Computed values

compound & space group & method & result \\
\hline
barium carbide (Ba$_2$C$_3$) & #220 & r²SCAN & D$_{calc}$ 4.73 g/cm3; signed distance to the hull of all other phases (positive above) 46 meV/atom; cohesive energy 5.47 eV/atom; D(E$_F$) 0.40 per eV per atom \\
vanadium molybdenum manganese silicide (VMoMn$_2$Si$_2$) & #189 & r²SCAN & D$_{calc}$ 6.60 g/cm3; signed distance to the hull of all other phases (positive above) 27 meV/atom; cohesive energy 4.77 eV/atom; D(E$_F$) 0.41 per eV per atom \\
ZnSi$_8$P & #164 & r²SCAN & D$_{calc}$ 2.67 g/cm3; signed distance to the hull of all other phases (positive above) 27 meV/atom; cohesive energy 4.27 eV/atom \\
RhSiSe & #14 & r²SCAN+rVV10 & D$_{calc}$ 6.83 g/cm3; signed distance to the hull of all other phases (positive above) 12 meV/atom; cohesive energy 5.12 eV/atom \\
PdRe2O8 & P-4 & vdW-DF3-opt2 & D$_{calc}$ 5.41 g/cm3; signed distance to the hull of all other phases (positive above) 50 meV/atom \\
titanium tin oxide (TiSn$_5$O$_{12}$) & #113 & HSE & D$_{calc}$ 6.55 g/cm3; signed distance to the hull of all other phases (positive above) 14 meV/atom \\
titanium arsenide (Ti$_4$As$_3$) & #220 & GGA-PBEsol & D$_{calc}$ 6.32 g/cm3; signed distance to the hull of all other phases (positive above) 6 meV/atom; D(E$_F$) 0.82 per eV per atom \\
Mg$_6$CuAg$_2$In$_2$Al & #123 & r²SCAN & D$_{calc}$ 4.89 g/cm3; signed distance to the hull of all other phases (positive above) 68 meV/atom; cohesive energy 2.47 eV/atom; D(E$_F$) 0.31 per eV per atom \\